BaTc(PO4)2 (C2/m, #12) by r²SCAN → effective hole mass parallel to a 2.4 m_e, m*_h,b 4.5 m_e
BaMo(PO4)2 (P-1) by r2SCAN+U → elastic stiffness constant C45 -3.1 GPa, elastic stiffness constant C46 2.1 GPa, elastic stiffness constant C56 -1.7 GPa